Simulation summary

At the LDA level, Hf3Ru4N7 (C2/m) shows a DOS within ~0.4 eV of E$_F$ of 0.594 states/eV per atom.